Simulation summary

Crystal & Space group & Theory & Result \\
\hline
monoclinic Y₆As₃P₂S & No. 12 & DFT (r2SCAN) & mean Bader atomic volume of yttrium 15.3 Å3; mean Bader atomic volume of arsenic 32.8 Å3; mean Bader atomic volume of phosphorus 31.4 Å3; mean Bader atomic volume of sulfur 28.9 Å3 \\
tetragonal NbW & No. 129 & DFT (r2SCAN) & mean Bader atomic volume of niobium 15.1 Å3; mean Bader atomic volume of tungsten 18.4 Å3 \\
tetragonal YPtAg₂ & No. 139 & DFT (r2SCAN) & mean Bader atomic volume of yttrium 13.8 Å3; mean Bader atomic volume of platinum 23.9 Å3; mean Bader atomic volume of silver 18.8 Å3 \\
triclinic C₁₀H₁₀Br₂Cl₄CoN₂ & No. 2 & r²SCAN+rVV10 & mean Bader atomic volume of nitrogen 13.7 Å3; mean Bader atomic volume of hydrogen 5.2 Å3; mean Bader atomic volume of cobalt 12.9 Å3; mean Bader atomic volume of carbon 10.5 Å3; mean Bader atomic volume of bromine 35.7 Å3; mean Bader atomic volume of chlorine 33.2 Å3 \\